Simulation summary

ScSe5 (space group Cmcm) was studied in rVV10 (remark: without LO-TO splitting), where its highest optical phonon frequency at Γ equals 303 1/cm. Hg3S2Se (space group Cmc2_1) was studied in Stillinger-Weber (force field) (remark: without LO-TO splitting), where its highest optical phonon frequency at Γ equals 347 1/cm. Within MACE-MPA-0 (machine-learned potential), ZrTiCu (space group P4/nmm) (remark: without LO-TO splitting) is found to have a highest optical phonon frequency at Γ of 258 1/cm. LaAg3Zn2 (space group P63/mmc) was studied in DFT (PBEsol) (remark: without LO-TO splitting), where its highest optical phonon frequency at Γ equals 175 1/cm. Within SevenNet-0 (machine-learned potential), CuGaOS (space group P2_1/c) (remark: doubtful: it relaxed to a cell whose proportions differ from the given one's by over 8%; without LO-TO splitting) is found to have a highest optical phonon frequency at Γ of 685 1/cm. IrCo2Cu2Al5 (space group C2/m) was studied in DFT (PBEsol) (remark: without LO-TO splitting), where its highest optical phonon frequency at Γ equals 392 1/cm. Within MACE-MPA-0 (machine-learned potential), MgIrO4 (space group P2_1/c) (remark: without LO-TO splitting) is found to have a highest optical phonon frequency at Γ of 649 1/cm. Within PET-OMat-S (machine-learned potential), HgP2 (space group Cm) (remark: without LO-TO splitting) is found to have a highest optical phonon frequency at Γ of 510 1/cm. Within DFT (PBEsol), NaPdTl2F6 (space group I4/mmm) (remark: without LO-TO splitting) is found to have a highest optical phonon frequency at Γ of 532 1/cm. Ca6Pt5Ag (space group Cmmm) was studied in PET-OMat-S (machine-learned potential) (remark: without LO-TO splitting), where its highest optical phonon frequency at Γ equals 246 1/cm. Na2HgSnSe4 (space group I-4) was studied in PET-OMAD-S (machine-learned potential) (remark: without LO-TO splitting), where its highest optical phonon frequency at Γ equals 230 1/cm. MgZrPdCu (space group F-43m) was studied in DFT (PBEsol) (remark: without LO-TO splitting), where its highest optical phonon frequency at Γ equals 269 1/cm. CuPtSb (space group F-43m) was studied in PET-OMAD-S (machine-learned potential) (remark: without LO-TO splitting), where its highest optical phonon frequency at Γ equals 176 1/cm. TiTa6W5 (space group Immm) was studied in DFT (PBEsol) (remark: without LO-TO splitting), where its highest optical phonon frequency at Γ equals 243 1/cm. Within PET-OMat-S (machine-learned potential), Ca2Ni3CuSi2 (space group P3m1) (remark: without LO-TO splitting) is found to have a highest optical phonon frequency at Γ of 367 1/cm. Within MACE-MPA-0 (machine-learned potential), LiLa2TaO6 (space group R-3) (remark: without LO-TO splitting) is found to have a highest optical phonon frequency at Γ of 737 1/cm.